crystal, space group, system, functional, remark, result
pristine (1̄11) facet of m-HfO₂, -, "Cl atom (bonded to Hf of the surface) of reacted HCl (split into Cl (on Hf) and H (on O)), at a coverage of 0.76/nm²", r2SCAN+rVV10, other products may be lower, bond length Cl-Hf (to the surface) 2.54 Å; height above the adsorbate-free surface's top heavy atom 1.0 Å
an isolated pair of neutral Cu and W atoms, -, "lowest electronic state found, relative to the separate atoms", scalar-relativistic LDA, "not checked against measurements; lacks spin-orbit coupling, which matters here", interaction energy (1.6 Å apart) 5.471 eV; interaction energy (1.8 Å apart) 0.079 eV; interaction energy (2 Å apart) -2.061 eV; interaction energy (2.2 Å apart) -2.750 eV
scandium trialuminide, Pm3̄m, "one F atom captured by the Al monovacancy, fluorine with 1 Al and 2 Sc in its coordination shell", RPBE on rescaled r2SCAN geometries, not checked against measurements, "binding energy of interstitial F to the vacancy (positive if they attract, without zero-point energy) 1.17 eV; binding energy of interstitial F to the vacancy (positive if they attract, with zero-point energy from r2SCAN) 1.17 eV"
Ruddlesden-Popper Sr4Ti3O10 with 2 Al for Ti and 1 O vacancy in 2 formula units, -, "lowest arrangement found, stress-free, space group Amm2, the ideal Ruddlesden-Popper cell's axes a ≤ b", LDA, not checked against measurements; its symmetry isn't settled, lattice constant a 3.802 Å; lattice constant b 3.802 Å; lattice constant c 27.756 Å; volume per formula unit 200.61 Å³; mean bond angle at the anions that join octahedra 172.3 degrees
"aqueous cleavage of the Si-N bond of SiF-NH at a corner of the cage Si4(NH)6, whose other corners bear H (a cluster model of silicon nitride) by acid hydrolysis with H3O⁺", -, "3 added explicit waters, c(etchant) = 1 mol/L, along the associative path", r2SCAN-D4/SMD//B3LYP-D4, this method missed its lab check; ωB97M-V's Si-N barriers are far below those from measured etch rates, "Gibbs energy barrier at 25 °C (largest rise from the reactants or any minimum reached first) 13.2 kJ/mol; log10 of the Eyring rate per bond in s⁻¹ (25 °C, 1 mol/L of etchant) 10.5"
the gas-phase dissociative ionization e⁻ + ZrH2Cl2 → ZrHCl2 + H⁺ + 2 e⁻, -, -, ωB97M-V//ωB97X-D3(BJ), not checked against measurements, thermochemical threshold energy at 0 K 16.44 eV
ScIr₃B₄, P6₃/m, geometry optimized at the r²SCAN level, PBEsol, -, mean Fermi velocity 4.22 ×10⁵ m/s
pristine Cu₂O(111), -, "ordered monolayer of the alcohol C10H5F17O (R-OH → RO* + H*, R = 1H,1H,2H,2H-perfluorodecyl, H* on a surface anion), Γ = 3.23 molecules nm⁻², 1/cell", BEEF-vdW on rev-vdW-DF2 geometries, "not checked against measurements; a non-stoichiometric surface may be more stable; protons moved, so the layer isn't quite the equation's product; includes a rearrangement of the surface", "reaction energy per molecule (from the uncoated surface and the gas, negative if favourable) -1.86 eV"
beta-trisilicon tetranitride, -, Au substituting for Si, G₀W₀@r2SCAN + r2SCAN relaxation energies, "spin-orbit coupling matters here, and is left out; less sure for a partly filled d or f shell; an unsure finite-size correction; the host's gap may be too narrow; not converged with the cell's size; not checked against measurements", transition level above valence band (-2/-3) 3.61 eV
copper dialuminide, I4/mcm, "interstitial N-N pair, θ-phase supercell with 96 sites, d(N–N) = 4.94 Å, no host neighbors in common, N–Al CN = 4 for each N", PBEsol on rescaled r2SCAN geometries, not checked against measurements; may not be converged with the k-mesh, binding energy (positive if they attract) -0.011 eV
"Zn₀.₆₇Mg₀.₃₃O, layered hexagonal, buckling suppressed by constraint, Sr dopant on 8.33% of cation sites", -, "fully relaxed, single Zn₂₈Mg₁₆Sr₄O₄₈ SQS", r2SCAN, not checked against measurements, energy relative to the wurtzite phase 74.8 meV per formula unit
"La/Sc co-substituted Sr₂TiO₄ (Ruddlesden-Popper phase, 1 La replacing Sr and 1 Sc replacing Ti in 4 f.u.)", -, "lowest arrangement found, stress-free, space group P1, the ideal Ruddlesden-Popper cell's axes a ≤ b", r2SCAN+rVV10, "this method missed its lab check; the cell is polar, so this may be a frozen ferroelectric's response", soft-mode frequency along a 137 cm-1; soft-mode frequency along b 134 cm-1; soft-mode frequency along c 217 cm-1; soft-mode share of the ionic permittivity along a 0.50; soft-mode share of the ionic permittivity along b 0.50; soft-mode share of the ionic permittivity along c 0.12
Fd-3m germanium host with tin impurities at 3.12% occupancy of the Ge site (1.4×10²¹ cm⁻³), -, "periodically doped with neutral impurities, r2SCAN cell parameters from before doping, excluding SOC, CB edge read at the L point", HSE06 on r2SCAN geometries, this method missed its lab check; the band edge that is followed isn't the host's outermost in this method, calculated change in the band gap on doping (between the host-like band edges) 0.001 eV
Cl-covered Ge(110), -, "neutral C atom on Ge's site, cell cross-section 1.36 nm² parallel to the surface", ωB97M-V//r2SCAN+rVV10, r2SCAN+rVV10 missed its lab check; includes the strain of a crowded layer, segregation energy from the sixth atomic layer to the top atomic layer (negative if favourable) -0.71 eV; segregation energy from the sixth atomic layer to the second atomic layer (negative if favourable) -0.76 eV; segregation energy from the sixth atomic layer to the third atomic layer (negative if favourable) -0.24 eV; segregation energy from the sixth atomic layer to the fourth atomic layer (negative if favourable) -0.10 eV
rutile germanium oxide, P4₂/mnm, "Zr substituting for Ge, ground-state structure at each charge state q", r2SCAN, not checked against measurements, relaxation volume (charge 0) 10.9 Å³; slope of the formation energy with tensile biaxial strain in the (001) plane (charge 0) -165 meV/%; slope of the formation energy with tensile strain under uniaxial stress along [100] (charge 0) -44 meV/%
V_O in a-In-Ga-Zn-O (In:Ga:Zn = 3:1:2), -, S3 (168-atom structural model), HSE06 (relaxed in HSE06), a learned potential made the glass; not checked against measurements; corrected for the glass's own relaxation, long-range migration barrier from the deepest site (charge +2) 1.53 eV
aluminium nitride, P6₃mc, "decohesion at a (101̄0) layer of interstitial lithium atoms, wurtzite (B4), planar density of Li: 1.62 at./nm² (1 per 4 planar primitive cells), electrically neutral cell, cut through the 1.79 Å interlayer gap, termination: Al and N on both sides, Li on the relaxed post-cleavage surface", r2SCAN, -, Bader charge of Li 0.88 e; shortest Li-N distance 2.091 Å; height of Li above the outermost host atom 1.46 Å; magnetic moment of Li 0.01 μB
"aqueous conversion of [GaCl2(OH)(H2O)2] (trigonal bipyramidal, singlet) to [GaCl2(OH)(H2O)3] (octahedral, singlet)", -, water gained or lost referenced to the liquid, ωB97M-V/SMD//B3LYP-D4 with 12 explicit outer waters and a learned potential's vibrations, not checked against measurements; unsure by about 10 kJ/mol, standard Gibbs energy change at 25 °C 1.0 kJ/mol
the gas-phase reaction Ge(OMe)4 + H2S → Ge(OMe)3(SH) + MeOH, -, -, r2SCAN-D4//PBE0-D3(BJ), not checked against measurements, reaction enthalpy at 298 K -7.7 kJ/mol
fluorine on nitrogen's site in a stack of monoclinic HfO₂(010) sandwiched between TiN(001) electrodes, -, "site in the electrode's interface layer (interface 1), CN(Ti) = 5, 9.4×10¹³ cm⁻²", PBEsol, one site in one model; only its sign was checked against measurements, shift of the electron barrier (positive if the effective work function rises) -0.11 eV
indium gallium zinc oxide, P2/m, "Hf substituting for In neighboring Hf substituting for In, row-ordered Ga/Zn, charge state +2, at the In site coordinated by 6 O (2.17–2.23 Å)", r2SCAN, -, Bader charge of O (mean over 2 atoms 3.6 Å from the defect's centre) -1.30 e; Bader charge of O (mean over 2 atoms 5.3 Å from the defect's centre) -1.29 e; Bader charge of O (mean over 2 atoms 5.6 Å from the defect's centre) -1.30 e; Bader charge of Ga (mean over 2 atoms 6.0 Å from the defect's centre) 1.89 e; Bader charge of O (mean over 2 atoms 6.2 Å from the defect's centre) -1.29 e
bare Ge(100) in the p(2×2) buckled-dimer reconstruction, -, "surface Ge atom (bonded to 3 Ge, and to Cl of the adsorbate; 0.5 Å below the adsorbate-free surface's top heavy atom) beside reacted SiCl4 (split into Cl3Si (on Ge) and Cl (on Ge)), at a coverage of 0.78/nm²", r2SCAN ΔSCF on r2SCAN+rVV10 geometries, "its lab check passed, but had no case like this; a 3p hole stands in for the 3d one; other products may be lower", "core-level Ge 3d5/2 binding energy (from the vacuum level of the adsorbate-free surface, calibrated to one measured line) 34.29 eV; core-level Ge 3d5/2 binding-energy shift (relative to the substrate's own line) 0.49 eV; initial-state part of the Ge 3d5/2 shift (relative to the substrate's own line) 0.28 eV; final-state (screening) part of the Ge 3d5/2 shift (relative to the substrate's own line) 0.21 eV"
*NBN → *BN + *N over Ir(211), -, -, rev-vdW-DF2, not checked against measurements, reaction energy (each species adsorbed separately) -1.02 eV
dissociation of gas-phase InH₂(NH₂)⁺ into InH(NH₂)⁺ and H, -, -, ωB97M-V//ωB97X-D3(BJ), not checked against measurements; a structure keeps a stray imaginary mode, dissociation energy at 0 K 1.11 eV
hydrolytic Si–Ge cleavage facilitated by aqueous ethylenediamine in a Si(GeH₃)(OH)₂-GeH₃ cluster representing SiGe, -, "3 added explicit waters, c(etchant) = 1 mol/L, along the associative path", PBE0-D3(BJ)/SMD//B3LYP-D4, this method missed its lab check, "Gibbs energy of the reactant complex relative to the separated reactants (25 °C) -8.1 kJ/mol; Gibbs energy of the first transition state relative to the separated reactants (Si-O forms and H transfer, 25 °C) 35.5 kJ/mol; Gibbs energy of the first intermediate relative to the separated reactants (adduct, 25 °C) 22.6 kJ/mol; Gibbs energy of the second intermediate relative to the separated reactants (with the bond broken and a new group on the center, 25 °C) -23.3 kJ/mol; Gibbs energy of the third transition state relative to the separated reactants (H transfer, 25 °C) -8.4 kJ/mol; Gibbs energy of the product complex relative to the separated reactants (25 °C) -84.9 kJ/mol"
monoclinic (P21/c) ZrO2 with Al on 18.8% of the cation sites and compensating vacancies on 4.69% of the O sites, -, "stress-free, one quasi-random Zr26Al6O61 cell", r2SCAN+rVV10, -, mean Bader charge of Al 2.59 e; mean Bader charge of Zr 2.68 e; mean Bader charge of O -1.40 e
amorphous SiO2 with one OH group to six Si (modelled as Si36O75H6), -, "reaction Si-O + H2 → Si-H + H-O of one molecule with one Si-O bond, at one 1.61 Å bond picked as typical, with the attacked Si bonded to 4 O, and the leaving O to 2 Si at an angle of 134° to the bond, in the product", r2SCAN+rVV10, the glass is a bond-switching model, Bader charge of the attacked Si 3.13 e; Bader charge of the leaving O -1.48 e; Bader charge of the molecule's attacking H -0.66 e; Bader charge of the transferred H 0.66 e
an α-In2Se3-type monolayer of Ga2Se3, -, "at +4% biaxial strain, uniform polarization reversal at fixed lattice", r2SCAN, not checked against measurements, switching barrier 8.67 meV per 5-atom cell
SiHF₃(ads) → SiF₃(ads) + H(ads) on Si-terminated IrSi(011) (axes b < a < c), -, -, harmonic transition-state theory on rev-vdW-DF2, this method missed its lab check on barriers, "log10 of the forward rate constant in s⁻¹ (200 °C) 10.9; log10 of the forward rate constant in s⁻¹ (300 °C) 11.0; log10 of the forward rate constant in s⁻¹ (400 °C) 11.1; log10 of the backward rate constant in s⁻¹ (300 °C, per site at unit coverages) 0.7; log10 of the reaction probability per collision from the gas (300 °C) -2.2"
Si dangling bond back-bonded to three Si atoms near the interface of a Si(001)/SiO₂/HfO₂ stack, -, "0.6 Å into the Si from interface 4, the lower (001) face of Si against SiO2, total charge 0, reaction: Si-H + H2O → Si-OH + H2", RPBE, one path at one site in one model; an end point may not be fully relaxed; the path dips below its start; not checked against measurements, forward barrier 1.48 eV
decomposition step of surface-bound cyclic C(CH)CHCHCHCH to cyclic C(C)CHCHCHCH plus adsorbed H on Rh(111), -, -, rev-vdW-DF2, not checked against measurements, reaction energy (each species adsorbed separately) -0.03 eV
MoCl₄* on Si-terminated Mo₅Si₃(110), -, -, detailed balance with unit sticking on rev-vdW-DF2, "this method missed its lab check on binding energies; a bond is so stretched that an adsorbate may be little more than its pieces; some starts fell apart, so it may be short-lived", log10 of the desorption rate constant in s⁻¹ (200 °C) -19.1; log10 of the desorption rate constant in s⁻¹ (300 °C) -12.5; log10 of the desorption rate constant in s⁻¹ (400 °C) -7.9